{"compound": "(100) boundary between ferroelectric domains with polarizations 180° apart in tetragonal Pb0.667Sr0.333TiO3", "system": "one random arrangement of 180 sites", "method": "HSE06 on r²SCAN+rVV10 geometries", "remark": "not checked against measurements; its three steps pass no Sr; may not be converged with the cell's length", "mean barrier for the wall to move one step, held flat [mJ/m²]": 36}